In2HfSiO7 (Cm)
functional: evGW@r2SCAN
calculated band gap: 5.5 eV

intermetallic AuNi5 (C2/m), pressure: 16 GPa
functional: TM
magnetic moment: 0.5 μB/atom

Ca4AgSnN2 (Amm2), +1.2% uniaxial strain along [001]
functional: DFT (r2SCAN)
longest distance from Ca to its first shell of neighbours: 2.515 Å
mean transverse strain: -0.262 %

SrCaAg2AsP (P-3m1), under biaxial strain of -1.5% in the (0001) plane
functional: DFT (r2SCAN)
energy relative to the unstrained cell: 6.177 meV/atom
mean in-plane stress, positive in tension: -2.908 GPa